Calculated properties

Crystal  Space group  System  Theory  Remark  Computed bandgap [eV]  experiment
KSePTe  Cc  -  TASK  -  1.65  -
ZnCd3Te4  Pmm2  -  r²SCAN  -  1.24  -
CAl4Cl6O  R3m  -  HSE06+D3(BJ)  -  3.34  -
Zn3AuNi2  P4/mmm  -  GGA-PBEsol  -  0.00  -
Mo3S2Te4  P3m1  -  HSE  -  0.00  -
Mn4ZrMg  F-43m  -  r²SCAN  -  0.00  -
PdKRbBr4  Pmmm  at 6 GPa  r2SCANh  -  1.98  -
Mg2Zn3Se4Te  R3m  -3.6% uniaxial strain along [1-100]  GGA-PBEsol  -  0.28  -
vanadium(IV) sulfide  R-3m  on the lattice of NbS2  LDA (VWN)  -  0.00  -
Ga3CuP2Se2  P-4m2  -  B3LYP  -  1.84  -
Na2Rb2SeTe  P4mm  on the lattice of Cs2Na2SeTe  r2SCAN0  -  3.48  -
ZnBeS2  I-42d  -  r²SCAN  -  3.58  -
HfSnS2Te2  P3m1  -  HSE06+D3(BJ)  -  0.00  -
BaLaMnO4  I4mm  -  HSE  doubtful  0.73  -
PdTlCsS2  Cm  -  GGA-PBEsol  -  0.51  -
Hf2LaBaO6  P4/mmm  -  vdW-DF-cx  -  0.00  -
SnSiO4  P-42_1m  -  evGW@r2SCAN  -  5.14  -
alpha-gallium sesquioxide  R-3c  -  HSEsol  -  4.55  band gap 5.1 eV (α, corundum)
Al2PSb  Pmc2_1  +1% biaxial strain in the (001) plane, other dimensions held  HLE17  -  1.53  -
KSnH  P21/m  -  HISS+SOC  -  0.99  -
GaPdRhMg  F-43m  -  HSE12s  -  0.00  -
Sn2HfS4Se2  Cm  +2.4% biaxial strain in the (001) plane, other dimensions held  rVV10  -  0.22  -
ZnCdPdSc  F-43m  -  HSE03+SOC  -  0.00  -
Cu4Ni5CoLa2  Cmmm  -  HSE  -  0.00  -